Calculated properties

Q: What does r2SCAN+rVV10 give for a slab model of the orthorhombic Pca21 Hf0.5Zr0.5O2 (001) surface (free-standing, 6 cation layers) (polar axis c, Hf and Zr in alternate planes, 1×2 cell, with 2 × (OH⁻ added on the positive face and H⁺ added on the negative face), doped with 2 Nd for Hf and 1 O vacancy per 53 Å² cell, dopants in the outermost cation layer at the polarization's negative face) (remark: not checked against measurements)?
A: The average change in bond vectors upon doping, cation layer 1 counted from the polarization-positive face is 0.01 Å, the average change in bond vectors upon doping, cation layer 2 counted from the polarization-positive face is 0.01 Å, the average change in bond vectors upon doping, cation layer 3 counted from the polarization-positive face is 0.03 Å, the average change in bond vectors upon doping, cation layer 4 counted from the polarization-positive face is 0.14 Å, the average change in bond vectors upon doping, cation layer 5 counted from the polarization-positive face is 0.26 Å and the average change in bond vectors upon doping, cation layer 6 counted from the polarization-positive face is 0.71 Å.